First-principles data

1. orthorhombic CoMo2B2 (Immm, no. 71), +0.5% biaxial strain in the (001) plane: r2SCAN meta-GGA longest distance from B to its first shell of neighbours 2.077 Å, strain normal to the (001) plane -0.325 %